According to LDA, AgBF4 in Cmcm, No. 63 has a calculated bandgap of 2.8 eV. In experiments on HfSiO4 (amorphous), the band gap is 6.0 eV. At the HSEsol+SOC level, scheelite-type HfSiO4 in I41/a, No. 88 shows a calculated bandgap of 6.6 eV. According to PBEsol, RhAsTe in P213 has a calculated bandgap of 0.5 eV. At the GW (G0W0@PBE) level, Sr2FeH6 in Fm-3m, No. 225 shows a calculated bandgap of 2.4 eV.